A neutral vacancy on the strontium sublattice in Ce2 O4 Sr1 in #9 (Sr-rich conditions) was studied in r²SCAN, where its defect formation energy equals 1.60 eV.